DFT results

Ti₃Nb₃Bi₂ (#155) by GGA-PBEsol -> enthalpy of formation -0.11 eV per atom
AgBiS (#62) by GGA-PBEsol (remark: doubtful: it includes the strain energy of another functional's geometry) -> enthalpy of formation -0.02 eV per atom
PbTe (P63/mmc), (010) surface, 11.6 Å film by r²SCAN -> electron affinity (EA) 4.19 eV; vs expt.: PbTe (phase not stated): electron affinity 4.6 eV (77 K)
Cd5S3Se2 (R3m), (11-20) surface, 4.2 Å film by SCAN (remark: doubtful: it includes the strain energy of another functional's geometry) -> E_surf 0.35 J m-2
BN (Fmm2), sheet, 1 layer by rev-vdW-DF2 -> lowest zone-center optical phonon frequency (negative if imaginary) 800.6 cm^-1
Sn2SSe2Te (P3m1), neutral Te vacancy, 24-atom cell by revPBE+D3(BJ) -> electronic density of states near the Fermi level (within about 0.4 eV) 0.302 states/eV per atom
(110) B3 AlAs surface, 10.0 Å thick film by r²SCAN -> E_surf 0.87 J m-2
PdNiSi2 (Pmc21), (010) surface, 5.9 Å film by GGA-PBE -> avg. NN distance rNN 2.352 Å, film thickness measured between the outermost atomic centers 4.796 Å, minimum interatomic distance 2.319 Å